First-principles data

PdAu3Cu2Sn8 in Pm, #6 was studied in r²SCAN+D3(BJ)-ATM (remark: doubtful: it includes the strain energy of another functional's geometry), where its mixing enthalpy with respect to R-3m Pd2CuSn4 and R-3m Au2CuSn4 equals -2.665 meV per atom.